## CsLiNd2S4 [Cmcm]
r2SCAN+rVV10 results
remark: 4f levels left out
energy above hull: 0.0 meV/atom
density: 4.36 g/cm³

## AlInY2Zn [P2_1/m]
r2SCAN results
mean Bader charge (Y): 1.49 e
mean Bader charge (Zn): -1.31 e
mean Bader charge (In): -1.77 e
mean Bader charge (Al): 0.09 e

## LaGe5 [Immm]
r2SCAN results
electrons per atom (filled shells, La 5d): 2.2
band centre from the Fermi level (filled shells, La 5d): -2.82 eV
electrons per atom (filled shells, La 4f): 0.2
band centre from the Fermi level (filled shells, La 4f): -1.32 eV
electrons per atom (filled shells, Ge 4s): 1.4
band centre from the Fermi level (filled shells, Ge 4s): -8.11 eV

## PdPtZr2 [Pmn2_1]
r2SCAN results
absorption of a small sphere in water (400 to 700 nm): 16 μm²/μm³
absorption of a small sphere in water (700 to 1350 nm): 5.2 μm²/μm³

## BaCrF8In2 [P-1]
r2SCAN+U results
log moment slope with log volume: 0.02
hydrostatic bulk modulus: 33.5 GPa

## GaGeHf2 [P2_1/m]
r2SCAN results
electrons per atom (filled shells, Hf 5d): 3.1
band centre from the Fermi level (filled shells, Hf 5d): -2.29 eV
electrons per atom (filled shells, Ga 4s): 1.0
band centre from the Fermi level (filled shells, Ga 4s): -7.18 eV
electrons per atom (filled shells, Ga 4p): 2.4
band centre from the Fermi level (filled shells, Ga 4p): -3.26 eV

## C32H32ClN4O4Ru2 [I-4]
r2SCAN+rVV10 results
energy above hull: 165 meV/atom
cohesive energy: 5.06 eV/atom
density: 1.79 g/cm³

## Ag3Br3F [Cmcm]
r2SCAN+rVV10 results
resistivity times mean free path along worst axis: 549 ×10⁻¹⁶ Ω m²

## SrMgZn3 [P42/mmc]
r2SCAN results
mean Bader basin volume (Sr): 20.2 Å³
mean Bader basin volume (Mg): 9.1 Å³
mean Bader basin volume (Zn): 26.6 Å³

## MnRh5Pt2 [I4/mmm]
r2SCAN results
states at the Fermi level: 1.21 per eV per atom

## BiGaO6Te [P-31c]
r2SCAN results
gap slope with pressure: 12.0 meV/GPa
theoretical gap slope with log volume: -1.77 eV
theoretical least direct gap slope with log volume: -1.75 eV
hydrostatic bulk modulus: 147 GPa

## NaGaS2 [I-42d]
r2SCAN results
mean Bader basin volume (Na): 10.3 Å³
mean Bader basin volume (Ga): 12.6 Å³
mean Bader basin volume (S): 34.1 Å³

## MnMo6V5 [Immm]
r2SCAN results
states at the Fermi level per eV per atom of its element (V 3d): 0.49
states at the Fermi level per eV per atom of its element (Mo 4d): 0.39
states at the Fermi level per eV per atom of its element (Mn 3d): 0.65

## F7GeY [P2_1]
r2SCAN results
theoretical band gap: 7.1 eV

## PaRb2SnTe4 [P2/m]
r2SCAN+rVV10 results
volume: 38 Å³/atom

## Hg2PSb [R3m]
HSE06 results
theoretical band gap with spin-orbit coupling: 0.00 eV

## Al4AuGe2La [R-3m]
r2SCAN results
states at Fermi level with spin-orbit coupling: 0.21 per eV per atom

## AuGaY2 [P2_1/m]
r2SCAN results
elastic constant (C11): 132 GPa
elastic constant (C12): 59.1 GPa
elastic constant (C13): 48.4 GPa
elastic constant (C22): 128 GPa
elastic constant (C23): 70.2 GPa
elastic constant (C33): 106 GPa

## AgGe2Na5S7 [C2/c]
r2SCAN results
field gradient Vzz (Ag): 9.37 ×10²¹ V/m²
field gradient's asymmetry (Ag): 0.10
field gradient Vzz (Ge): 5.38 ×10²¹ V/m²
field gradient's asymmetry (Ge): 0.08
quadrupole coupling size (Ge): 25.5 MHz
highest NQR line (Ge): 4.24 MHz

## Br6In2PrRb [R3]
r2SCAN+rVV10 results
remark: 4f levels left out
energy above hull: 85 meV/atom
density: 4.10 g/cm³

## BrCl5Rb2Tc [I4mm]
r2SCAN+rVV10 results
hole mass (in the ab plane): 1.8 m_e
hole mass (along c): 50 m_e

## La2Pt3 [Immm]
r2SCAN results
elastic constant (C44): 15.3 GPa
elastic constant (C55): 31.1 GPa
elastic constant (C66): 32.0 GPa

## spinel zinc thioindate
r2SCAN results
bulk over shear modulus: 2.38
longitudinal sound speed: 5.12 km/s
transverse sound speed: 2.66 km/s
mean sound speed: 2.97 km/s
Debye temperature: 318 K
minimum lattice thermal conductivity: 0.75 W/(m K)

## Al2Zr3 [P4_2/mnm]
r2SCAN results
permittivity at 633 nm (ε1): 1.7
permittivity at 633 nm (ε2): 14